First-principles data

With DFT-PBE, we obtain for KBaSb (space group Pnma, no. 62) a volumetric mass density of 3.77 g/cc, an energy above the convex hull of competing phases of 18 meV per atom and an atomization energy per atom of 2.61 eV atom⁻¹. With DFT-PBE, we obtain for 2H-YCuO₂ a volume per atom of 15.6 Å³ per atom.